Calculated properties

Ba2TmO3F (space group P4/nmm, #129)
functional: r2SCAN shifted to the HSE06 gap
refractive index for 589 nm light polarised normal to the c axis: 1.85
nc(589 nm): 1.87

Ti4Ir7Si6 (space group Im-3m), 193Ir Mössbauer spectrum
functional: r²SCAN
mean isomer shift δ with respect to metallic iridium: 0.15 mm/s